Na2LiTiF6 (P21/c) was studied in r²SCAN+U, where its electron density of states mass equals 21 m_e, its effective density of conduction states at 300 K equals 2.5e+21 per cm³, its distance to the next conduction band of its spin equals 0.00 eV, its distance to the conduction bottom of the other spin equals 0.65 eV, its hole density of states mass equals 19 m_e and its effective density of valence states at 300 K equals 2.1e+21 per cm³. monoclinic Li(N2H4)(BH4) (Cc) was studied in r²SCAN+rVV10, where its electron density of states mass equals 4.6 m_e, its effective density of conduction states at 300 K equals 2.4e+20 per cm³, its distance to the next conduction band equals 0.08 eV, its hole mass equals 7.4 m_e, its hole density of states mass equals 11 m_e and its effective density of valence states at 300 K equals 8.6e+20 per cm³.